Calculated properties

Cd4Zn2Se5Te [P3m1], at 0.5 GPa; HISS+SOC; theoretical electronic band gap: 0.78 eV
Mg2Na2PSb [P4mm]; evGW0@r2SCAN; theoretical electronic band gap: 1.93 eV
A15 IrV3; DFT-HSE06; theoretical electronic band gap: 0.00 eV; vs observed: band gap = 0 eV (A15, a metal, no gap)
Ir2LaB2N [I4/mmm], under uniaxial strain of +0.8% in the [001] direction; r2SCAN+rVV10+SOC; theoretical electronic band gap: 0.00 eV
xenotime-type lutetium phosphate, external pressure of 4 GPa; DFT-r2SCAN; theoretical electronic band gap: 7.07 eV; vs observed: LuPO4 (I41/amd) at ambient pressure: band gap = 8.3 eV
Ge4SSeTe2 [R3m], external pressure of 3 GPa; DFT-r2SCAN; theoretical electronic band gap: 0.36 eV
InScY2N4 [Pmm2]; DFT-HSE06; theoretical electronic band gap: 1.87 eV
Zn2Mg2STe3 [Pmm2]; GW (G₀W₀@r2SCAN); theoretical electronic band gap: 2.46 eV
CdCu2GeSe3Te [Cm]; GW (G₀W₀@r2SCAN); theoretical electronic band gap: 0.31 eV
SrRbSb [P4/nmm], at the lattice parameters of RbSrAs; HLE17; theoretical electronic band gap: 2.10 eV
VZrTa4N6 [P-6], at the lattice parameters of Ta4NbVN6; DFT-HSE06; theoretical electronic band gap: 0.00 eV
CsLaIn2I6 [R3], +0.8% biaxial strain in the (0001) plane; DFT-HSE06; theoretical electronic band gap: 3.06 eV